Simulation summary

1. Ba2SrGa [P4/mmm]: HSE06 hybrid DFT density of states within about 0.2 eV of the Fermi level 0.610 states/eV per atom, mean Fermi velocity 4.032 10⁵ m/s
2. La3In2, (010) film, about 7 Å thick, with Ga for the outermost In: GGA-PBEsol work function 3.81 eV